At the r²SCAN+rVV10 level, Ti2PS2 (space group R-3m, no. 166) shows a mean Bader basin volume (Ti) of 9.1 Å³, a mean Bader basin volume (P) of 20.9 Å³ and a mean Bader basin volume (S) of 24.8 Å³.

According to r²SCAN+rVV10, CsCd4As3 (space group P4/mmm, no. 123) has a mean Bader basin volume (Cs) of 38.1 Å³, a mean Bader basin volume (Cd) of 21.5 Å³ and a mean Bader basin volume (As) of 31.4 Å³.

At the r²SCAN level, ordered Cs0.5Na0.5SH (space group I4/m, no. 87) shows a mean Bader basin volume (Cs) of 38.5 Å³, a mean Bader basin volume (Na) of 10.6 Å³, a mean Bader basin volume (H) of 7.8 Å³ and a mean Bader basin volume (S) of 37.9 Å³.

At the r²SCAN+rVV10 level, C14H19NO3 (space group Cc, no. 9) shows a mean Bader basin volume (C) of 8.8 Å³, a mean Bader basin volume (H) of 6.2 Å³, a mean Bader basin volume (O) of 15.1 Å³ and a mean Bader basin volume (N) of 13.2 Å³.

At the r²SCAN level, rock-salt TmAs shows a mean Bader basin volume (Tm) of 15.4 Å³ and a mean Bader basin volume (As) of 31.3 Å³.

At the r²SCAN+rVV10 level, C5H6ClN3O2 (space group P-1, no. 2) shows a mean Bader basin volume (C) of 8.0 Å³, a mean Bader basin volume (H) of 6.2 Å³, a mean Bader basin volume (O) of 15.5 Å³, a mean Bader basin volume (N) of 11.1 Å³ and a mean Bader basin volume (Cl) of 26.4 Å³.

According to r²SCAN, ScTaFe2 (space group P4/mmm) has a mean Bader basin volume (Sc) of 9.7 Å³, a mean Bader basin volume (Ta) of 15.6 Å³ and a mean Bader basin volume (Fe) of 16.0 Å³.

According to r²SCAN, YCmV2O8 (space group I-4m2) has a mean Bader basin volume (Y) of 12.2 Å³, a mean Bader basin volume (Cm) of 16.1 Å³, a mean Bader basin volume (V) of 7.5 Å³ and a mean Bader basin volume (O) of 15.3 Å³.

At the r²SCAN level, La3Ag4Au4 (space group Immm, no. 71) shows a mean Bader basin volume (La) of 22.5 Å³, a mean Bader basin volume (Ag) of 21.6 Å³ and a mean Bader basin volume (Au) of 26.2 Å³.

According to r²SCAN, Ca2CuRhN2 (space group Pmmm, no. 47) has a mean Bader basin volume (Ca) of 12.8 Å³, a mean Bader basin volume (Cu) of 17.7 Å³, a mean Bader basin volume (Rh) of 23.5 Å³ and a mean Bader basin volume (N) of 14.0 Å³.

At the r²SCAN level, Li2TcF6 (space group P-31m) shows a mean Bader basin volume (Li) of 2.9 Å³, a mean Bader basin volume (Tc) of 10.3 Å³ and a mean Bader basin volume (F) of 12.9 Å³.

According to r²SCAN, Co2TiGe (space group P6_3/mmc, no. 194) has a mean Bader basin volume (Co) of 13.3 Å³, a mean Bader basin volume (Ti) of 9.8 Å³ and a mean Bader basin volume (Ge) of 15.7 Å³.